First-principles data

tin substituted for nickel at the (011) twin boundary in MnP-structured NiSi (solute concentration per unit boundary area: 1.51 nm⁻²) was studied in DFT-r2SCAN, where its nearest-neighbor Sn-Ni distance (shortest) equals 2.58 angstrom, its nearest-neighbor Sn-Si distance (shortest) equals 2.60 angstrom, its net Bader charge of the Sn solute atom equals 0.42 e and its expansion normal to the boundary relative to the clean boundary equals 0.29 angstrom.
An O atom (bonded to 3 In and 1 Ga; 3.22 Å from the defect) at an O vacancy (charge 0; the missing O was bonded to 3 In and 1 Zn; nearest metals In at 1.8 Å, Zn at 2.1 Å, In at 2.3 Å, In at 2.3 Å and Ga at 3.3 Å) in amorphous multicomponent oxide with In, Ga and Zn cations in a mole ratio of 2:1:1 was studied in DFT-r2SCAN (remark: such values missed their lab check; a learned potential made the glass), where its C_Q (e²qQ/h) of ¹⁷O equals -1.62 MHz and its EFG tensor asymmetry equals 0.53.
Within DFT-r2SCAN, Fe substituting for Ga near the a-Al2O3/a-InGa3Zn2O8 interface (0.4 Å into the amorphous InGa3Zn2O8 from interface 1, at a site bonded to 4 O, Fermi level at the VBM of amorphous InGa3Zn2O8, against bcc Fe and α-Ga) (remark: one site in one model; not checked against measurements) is found to have an E_f (q = 0) of 1.19 eV and an E_f (q = -1) of 3.73 eV.
An O atom (bonded to 1 In and 2 Zn; to 2 In and 2 Zn without the defect; 3.05 Å from the defect) at an O vacancy (charge +2; the missing O was bonded to 2 In and 2 Zn; nearest metals Zn at 2.1 Å, In at 2.3 Å, Zn at 2.5 Å, In at 3.0 Å and In at 3.6 Å) in amorphous In-Zn mixed oxide with a molar In-to-Zn ratio of 1:1 was studied in DFT-r2SCAN (remark: such values missed their lab check; a learned potential made the glass; includes a lasting rearrangement of the glass; the sign means little, as η is near 1), where its C_Q (e²qQ/h) of ¹⁷O equals -1.76 MHz and its EFG tensor asymmetry equals 1.